{"compound": "orthorhombic HfSe₅", "space_group": "No. 63", "method": "r2SCAN", "density [g/cm³]": 5.81, "energy above competing phases [meV/atom]": 24, "cohesive energy [eV/atom]": 3.92, "states at Fermi level [per eV per atom]": 0.00}
{"compound": "rhombohedral ScVNi₂Sn₂", "space_group": "No. 160", "method": "r2SCAN", "magnetic moment [μB/atom]": 0.00}
{"compound": "tetragonal Mg₄TeSe₂S", "space_group": "No. 115", "method": "strained cells' levels (r²SCAN, without spin-orbit coupling)", "holes' deformation potential [eV]": 4.0}
{"compound": "monoclinic KFeCr₂O₈", "space_group": "No. 12", "method": "r²SCAN+U", "volume [Å³/atom]": 15.1}